Calculated properties

compound; symmetry; system; functional; remark; result
β-Si3N4(0001) slab with 6.0 F and 6.0 NH per nm² on its surface; -; "Cl atom (bonded to Ta; Cl-Ta 2.30 Å; one of 4 alike) of intact adsorbed TaCl5, coverage 0.67 per nm²"; r²SCAN on r²SCAN+rVV10 geometries; -; "Bader charge of Cl (ground state) -0.50 e; Bader charge of Cl (with the core hole, counting its charge) 0.10 e; adsorbate's gain of Bader electrons with the core hole (which overstates the charge transfer) 0.07; range of the initial-state Cl 2p3/2 shifts over the like atoms (highest less lowest) 0.10 eV"
an extra Cl atom in amorphous W36Si14N50; -; in one cell, at the highest saddle of the easiest endless path, with nearby atoms N 2.33, W 2.34, N 2.48, W 2.77, W 2.88 Å away; r²SCAN; a learned potential made the glass; "Bader charge of Cl -0.56 e; rough partial volume of Cl 18.9 Å³; largest displacement of a host atom (one of N) 1.45 Å"
bare Rh(111); -; "Cl atom (in Cl2MoO; bonded to Mo, and to Rh of the surface) of reacted MoOCl4 (split into Cl2MoO (on Rh) and 2 × Cl (on Rh)), coverage 1.01 per nm²"; r²SCAN on r²SCAN+rVV10 geometries; other products may be lower; "Bader charge of Cl (ground state) -0.46 e; Bader charge of Cl (with the core hole, counting its charge) -0.01 e; adsorbate's gain of Bader electrons with the core hole (which overstates the charge transfer) 0.74"
bare TiSi2 (001) substrate (C54 phase); -; "Cl atom (in Cl4W; bonded to W, and to Ti of the surface; one of 4 alike) of reacted WCl5 (split into Cl4W (on Si and Ti) and Cl (on Ti)), coverage 0.64 per nm²"; r²SCAN on r²SCAN+rVV10 geometries; "the thin slab distorts; the surface is metastable, as it has a lower form; other products may be lower"; "Bader charge of Cl (ground state) -0.64 e; Bader charge of Cl (with the core hole, counting its charge) -0.05 e; adsorbate's gain of Bader electrons with the core hole (which overstates the charge transfer) 0.61; range of the initial-state Cl 2p3/2 shifts over the like atoms (highest less lowest) 0.33 eV"
(101) surface of α-cristobalite SiO2 with a single-silanol density of 4.9 nm⁻²; -; "Cl atom (in ClOV; bonded to V) of the adsorbed product of the step O-VOCl2* + H → O-VOCl* + HCl (earlier: VOCl3 binds at O-H and loses Cl as HCl), coverage 0.61 per nm²"; r²SCAN on r²SCAN+rVV10 geometries; the product may have lower forms; "Bader charge of Cl (ground state) -0.60 e; Bader charge of Cl (with the core hole, counting its charge) 0.10 e; adsorbate's gain of Bader electrons with the core hole (which overstates the charge transfer) 0.21"
hydroxylated (-111) surface of monoclinic HfO2 with 2.3 terminal and 2.3 bridging OH groups per nm²; -; "Cl atom (bonded to Hf of the surface; accepting an H bond from O) of reacted GeCl4 (split into Cl3Ge (on Hf and O) and Cl (on Hf)), coverage 0.76 per nm²"; r²SCAN on r²SCAN+rVV10 geometries; other products may be lower; "Bader charge of Cl (ground state) -0.70 e; Bader charge of Cl (with the core hole, counting its charge) 0.05 e; adsorbate's gain of Bader electrons with the core hole (which overstates the charge transfer) 0.22"
TaSi2; P6222; Cl trapped at a vacancy of Si, Cl next to 5 Ta and 7 Si; r²SCAN; -; "Bader charge of Cl -0.78 e; Bader volume of Cl 15.5 Å³"
bare bixbyite In2O3(111); -; Cl atom (bonded to Mo) of intact adsorbed MoO2Cl2, coverage 0.56 per nm²; r²SCAN on r²SCAN+rVV10 geometries; "at best metastable, as a reacted form is lower; less sure, as electrons probably drifted into a level that the hole pulls down"; "Bader charge of Cl (with the core hole, counting its charge) 0.12 e; adsorbate's gain of Bader electrons with the core hole (which overstates the charge transfer) 0.33"
hydroxylated (-111) surface of monoclinic ZrO2 with 4.5 bridging OH groups per nm²; -; "Cl atom (in Cl2Hf; bonded to Hf) of the adsorbed product of the step O-H* + O-HfCl3* → (O)2HfCl2* + HCl (earlier: HfCl4 binds at O-H and loses Cl as HCl), coverage 0.75 per nm²"; r²SCAN on r²SCAN+rVV10 geometries; the product may have lower forms; "Bader charge of Cl (ground state) -0.67 e; Bader charge of Cl (with the core hole, counting its charge) 0.09 e; adsorbate's gain of Bader electrons with the core hole (which overstates the charge transfer) 0.24"
hexagonal tungsten carbide; P-6m2, #187; bound Cl–vacancy pair, with the vacancy on the W site,, Cl next to 5 W and 5 C, host C displaced off the lattice sites; r²SCAN; -; "Bader charge of Cl -0.73 e; Bader volume of Cl 13.8 Å³"
hydroxylated α-Al2O3(1-102) surface with 4.1 terminal and 4.1 bridging OH groups per nm²; -; "Cl atom (bonded to Al of the surface; accepting 2 H bonds from O) of reacted SiCl4 (split into Cl3Si (on O) and Cl (on Al)), coverage 0.82 per nm²"; r²SCAN on r²SCAN+rVV10 geometries; other products may be lower; "Bader charge of Cl (ground state) -0.74 e; Bader charge of Cl (with the core hole, counting its charge) 0.02 e; adsorbate's gain of Bader electrons with the core hole (which overstates the charge transfer) 0.19"
additional Cl atom in a-W4N; -; in one cell, at the highest saddle of the easiest endless path, with nearby atoms W 2.33, W 2.39, W 2.47, W 2.52, N 2.60, W 2.71, W 2.97 Å away; r²SCAN; a learned potential made the glass; "Bader charge of Cl -0.80 e; rough partial volume of Cl 15.8 Å³; largest displacement of a host atom (one of N) 1.44 Å"
AlN(0001) surface with three F atoms per four surface Al atoms; -; "Cl atom (bonded to Zr; one of 2 alike) of intact adsorbed ZrCl4, coverage 1.00 per nm²"; r²SCAN on r²SCAN+rVV10 geometries; "the slab has an unscreened polarization field; a bond of the surface opens"; "Bader charge of Cl (ground state) -0.52 e; Bader charge of Cl (with the core hole, counting its charge) 0.14 e; adsorbate's gain of Bader electrons with the core hole (which overstates the charge transfer) 0.14"
tetragonal niobium trialuminide; I4/mmm, #139; point defect Cl_i, another low site, Cl next to 3 Al and 2 Nb, 1.35 Å from the nearest ideal Al site; r²SCAN; -; "Bader charge of Cl -1.46 e; Bader volume of Cl 17.3 Å³"
bare Ir(111); -; "Cl atom (in Cl4W; bonded to W, and to Ir of the surface; one of 3 alike) of the adsorbed product of the step WCl5 → WCl4* + Cl*, coverage 0.98 per nm²"; r²SCAN on r²SCAN+rVV10 geometries; the product may have lower forms; "Bader charge of Cl (ground state) -0.46 e; Bader charge of Cl (with the core hole, counting its charge) 0.00 e; adsorbate's gain of Bader electrons with the core hole (which overstates the charge transfer) 0.73; range of the initial-state Cl 2p3/2 shifts over the like atoms (highest less lowest) 0.20 eV"
amorphous Ta2O5 surface at a coverage of 4.7 OH per nm²; -; "Cl atom (in Cl4Ta; bonded to Ta; accepting an H bond from O; one of 4 alike) of the adsorbed product of the step O-H* + TaCl5 → O-TaCl4* + HCl, coverage 0.79 per nm²"; r²SCAN on r²SCAN+rVV10 geometries; "one small patch, and a learned potential made the glass; the surface is metastable, as it has a lower form; the product may have lower forms"; "Bader charge of Cl (ground state) -0.62 e; Bader charge of Cl (with the core hole, counting its charge) 0.06 e; adsorbate's gain of Bader electrons with the core hole (which overstates the charge transfer) 0.15; range of the initial-state Cl 2p3/2 shifts over the like atoms (highest less lowest) 0.18 eV"